Simulation summary

| Formula | System | Theory | Remark | Result |
|---|---|---|---|---|
| Te-for-As substitution at the Au/GaAs interface, Au(001) on GaAs(001) | 1.56×10¹⁴ cm⁻² | HSE06 | a lone dopant may differ; an idealized interface; the same calculation in r2SCAN failed its lab check on Si and Ge | electron injection barrier at the contact 0.48 eV; Φ$_{Bp}$ 0.87 eV |
| film of Pd (111) on SiO$_{2}$ (100) (rutile type) | - | r²SCAN+rVV10 | - | metal–substrate distance 2.59 Å |
| film of Mo (110) on fluorite-structured CeO$_{2}$ (110) | - | r²SCAN+rVV10 with HSE06 band edges | - | Φ$_{Bn}$ 0.54 eV |
| VB$_{2}$ deposited on AlN (10-10) | - | r²SCAN with HSE06 band edges | this method failed its lab check | Φ$_{Bn}$ 2.58 eV; Φ$_{Bp}$ 3.03 eV |
| fcc Pt (111)/orthorhombic CsS (010) Schottky contact | - | r²SCAN+rVV10 with HSE06 band edges | this method failed a lab check: a barrier's change between two metals on one substrate | Φ$_{Bn}$ 2.10 eV; Φ$_{Bp}$ 0.61 eV |
| orthorhombic BaPdS$_{2}$ (110)/monoclinic PbTi$_{3}$O$_{7}$ (001) interface | - | r²SCAN+rVV10 with HSE06 band edges | - | valence band step from PbTi$_{3}$O$_{7}$ to BaPdS$_{2}$ 1.50 eV; conduction band step from PbTi$_{3}$O$_{7}$ to BaPdS$_{2}$ -0.58 eV |
| tetragonal ZrO$_{2}$ (100) (distorted by relaxation)/fcc Ag (110) interface | - | r²SCAN+rVV10 | an idealized interface; this method failed its lab check | frozen-ion A/C of the interface 2.6 m²/F; ΔEOT in the optical (ion-clamped) limit 0.9 Å |
| film of W (110) on zircon-structured ZrSiO$_{4}$ (100) | - | r²SCAN+rVV10 | - | metal–substrate distance 1.98 Å |
| anti-ThCr2Si2-type Gd$_{2}$BiO$_{2}$ (101)/cubic Na$_{2}$Se (110) Schottky contact | - | r²SCAN+rVV10 with HSE06 band edges | this method failed a lab check: a barrier's change between two metals on one substrate; 4f levels left out | Φ$_{Bn}$ 0.68 eV; Φ$_{Bp}$ 2.27 eV |
| hexagonal Zr (0001)/perovskite YScO$_{3}$ (110) Schottky contact | - | r²SCAN+rVV10 with HSE06 band edges | this method failed a lab check: a barrier's change between two metals on one substrate | Φ$_{Bn}$ 1.90 eV; Φ$_{Bp}$ 4.40 eV |
| Dy deposited on BP (001) | - | r2SCAN | - | interfacial energy σ -1.16 J/m2 |
| monolayer BiOI on Sb(0001) | - | r²SCAN+rVV10 | - | W$_{ad}$ (unrelaxed) 0.212 J/m2; interlayer spacing at the contact 3.639 Å; work function Φ of the contact 4.305 eV; shift of the vacuum level caused by the 2D overlayer 0.197 eV |